First-principles data

1. freestanding (101)-oriented Hf0.5Zr0.5O2 thin film 8 cation layers thick, cut from the ferroelectric orthorhombic Pca2_1 phase, c-axis polarization, plane-by-plane Hf/Zr alternation, 1 extra Cl⁻ on the + surface and as many extra H⁺ on the − surface per 37 Å² cell: LDA on r2SCAN+rVV10 geometries (remark: not checked against measurements; the bare film is only metastable) ΔE_rxn per pair of charges added to the faces (clean-slab reference, HCl consumed, exothermic if negative) -3.592 eV
2. 3C-SiC, carbon-site chlorine (ClC), net magnetization 1 μB (q = +2), 0 μB (q = +1): HISS (remark: such values missed their lab check) reorganization energy in charge state +2, from the optimized geometry of charge state +1 0.13 eV, S (q = +2, from the q = +1 geometry) 1.3, effective mode energy in charge state +2, one-dimensional +2/+1 configuration coordinate 71 meV, reorganization energy in charge state +1, from the optimized geometry of charge state +2 0.12 eV, S (q = +1, from the q = +2 geometry) 1.3, effective mode energy in charge state +1, one-dimensional +2/+1 configuration coordinate 69 meV